Computed values

formula, space group, method, remark, enthalpy of formation [eV per atom], lab value
tetragonal KNaMg2P2, P4mm, BEEF-vdW, -, -0.6, -
hexagonal Ti5Nb, P-62m, r2SCAN+rVV10, -, 0.1, -
monoclinic Sr2CdO2Br2, C2/m, HSE06, doubtful: it includes the strain energy of another functional's geometry, -2.2, -
RuSi2, I4/mcm, r2SCAN, -, -0.3, "RuSi2 (phase not stated): formation enthalpy = -16 kcal/mol, or -0.231 eV/atom (298 K)"
trigonal SrAl2C2, P-3m1, RPA@r2SCAN, -, -0.3, -
tetragonal Ir2CdAl, P4/mmm, PET-OMat-S (machine-learned potential), -, -0.4, -
rhombohedral ZnSiO3, R3c, RPA@r2SCAN, -, -2.4, ZnSiO3 (phase not stated): formation enthalpy = -294.6 kcal/mol (298 K)
orthorhombic TaTiCN, Pmn2_1, revTPSS, doubtful: it includes the strain energy of another functional's geometry, -1.1, -
rhombohedral Pb2Zn3S3Te2, R3m, PBEsol, -, -0.4, -
trigonal BaAu2Te2, P-3m1, rev-vdW-DF2, -, -0.7, -
hexagonal SrSn5, P6/mmm, PET-OMAD-S (machine-learned potential), -, -0.3, -
GaB4P4Sb, Imm2, r2SCAN+SOC, doubtful: it includes the strain energy of another functional's geometry, -0.2, -
trigonal GaB2P3, P3m1, RPA@r2SCAN, -, -0.3, -
hexagonal BaSrZr2O6, P-6m2, PBEsol, -, -3.3, -
orthorhombic PdAuCuIn, Pmmm, BLYP, -, -0.2, -
trigonal CsKHfF6, P312, WC, doubtful: it includes the strain energy of another functional's geometry, -3.5, -